Calculated properties

Ta at the coincidence-site interface joining Mo(001) to TiN(001), most stable site, one solute atom per 0.79 nm², matched at 8:9 surface cells, rotated by 45°, TiN strained by -0.7% and -0.7% / DFT (r2SCAN) (remark: an idealized interface, with no sites tried inside the TiN) / shortest Ta-N distance from the solute 2.32 Å / shortest Ta-Mo distance from the solute 2.81 Å / shortest Ta-Ti distance from the solute 3.16 Å / QTAIM charge of the Ta solute 0.92 e / Voronoi polyhedral volume of the Ta solute atom 18.0 Å^3